Computed values

Within r2SCAN, a neutral Ta vacancy (site 1 of 2) in a sheet of Ta2W2MoS10 (30-atom cell) is found to have a thickness between the outermost atoms of 3.127 Å, an average displacement of first-nearest-neighbor atoms away from the defect site of 0.071 Å and a largest host-atom relaxation distance of 0.155 Å.